Within vdW-DF2, Al1 C2 Zr5 in P-6m2, #187 is found to have a DOS within ~0.2 eV of EF of 0.471 states/eV per atom.
Within HSE06 hybrid DFT, L12 PtCu3 (+3% uniaxial deformation along [110]) is found to have a DOS within ~0.2 eV of EF of 0.251 states/eV per atom, a strain-induced change in total energy of 5.577 meV atom⁻¹ and an applied uniaxial stress (σ > 0 for tension) of 4.306 GPa.
Within SCAN, C1 Hf2 in P-3m1, #164 (using the Ta2C cell parameters) is found to have a DOS within ~0.2 eV of EF of 0.502 states/eV per atom and a Fermi velocity averaged over the Fermi surface of 3.808 10⁵ m/s.
Within DFT-LDA, CoGaAl in P42/mmc is found to have a DOS within ~0.2 eV of EF of 0.506 states/eV per atom.
Rh1 Ta1 in Cmmm, #65 was studied in SOGGA (remark: doubtful: the average over energy may be far from the value at the Fermi level itself, and can even change the other way), where its DOS within ~0.2 eV of EF equals 0.812 states/eV per atom.
Within DFT (PBEsol), KCu3S2 in R-3m is found to have a DOS within ~0.2 eV of EF of 0.132 states/eV per atom.
Hf2 N4 Ti1 Zr1 in C2/m, #12 (+1% uniaxial deformation along [100]) was studied in r2SCAN meta-GGA, where its DOS within ~0.2 eV of EF equals 0.355 states/eV per atom, its strain-induced change in total energy equals 1.213 meV atom⁻¹ and its applied uniaxial stress (σ > 0 for tension) equals 3.624 GPa.
Within HSE06 hybrid DFT, A15 V3Ge (+1% uniaxial deformation along [110]) (remark: doubtful: the cells may differ in a second way, such as a distortion that only some of them made, so their differences needn't come from the stated change) is found to have a DOS within ~0.2 eV of EF of 0.819 states/eV per atom, a strain-induced change in total energy of -0.959 meV atom⁻¹ and an applied uniaxial stress (σ > 0 for tension) of 1.538 GPa.